{"formula": "TaIrZn", "sg": "P-62m, #189", "xc": "DFT-r2SCAN", "absorption of a small sphere in water (400 to 700 nm) [μm²/μm³]": 9.5, "absorption of a small sphere in water (700 to 1350 nm) [μm²/μm³]": 4.3}
{"formula": "RhSiTe", "sg": "P21/c", "xc": "DFT-r2SCAN", "electrons per atom (filled shells, Te 5p)": 4.1, "band centre from the valence band top (filled shells, Te 5p) [eV]": -3.42}